Formula; System; Functional; Remark; Bond strength (BDE, 0 K) [eV]
the gas-phase dissociation BFI → BI + F; -; ωB97M-V//ωB97X-D3(BJ); not checked against measurements; 5.61
gas-phase dissociation SiH3Et → SiH3 + C2H5; -; PBE0-D3(BJ)//ωB97X-D3(BJ); not checked against measurements; 3.42
gas-phase dissociation nBuSH → CH2CH2SH + C2H5; parent molecule: 1-butanethiol; r²SCAN-D4//ωB97X-D3(BJ); not checked against measurements; 3.26
gas-phase dissociation ZnMe2(PH3) → ZnMe2 + PH3; -; r²SCAN-D4//ωB97X-D3(BJ); not checked against measurements; 0.09
the gas-phase dissociation ZnEt2(NCMe) → ZnEt(NCMe) + C2H5; NCMe: acetonitrile; ωB97M-V//ωB97X-D3(BJ); not checked against measurements; 2.93
gas-phase dissociation In(SiMe3)Cl2 → In(SiMe3)Cl + Cl; -; r²SCAN-D4//ωB97X-D3(BJ); not checked against measurements; 3.91
gas-phase CoF2(OH) fragmenting into CoF(OH) and atomic fluorine; -; PBE0-D3(BJ)//ωB97X-D3(BJ); not checked against measurements; 3.22
the gas-phase dissociation RhS → Rh + S; -; B2GP-PLYP-D3(BJ)//ωB97X-D3(BJ); "not checked against measurements; a ground state's spin is unsure; an atom's spin-orbit lowering may be too small"; 3.72